With r²SCAN+SOC, we obtain for intermetallic La3In2 (Immm) (-1.2% (010) biaxial strain) a V/N of 32 Å³/atom.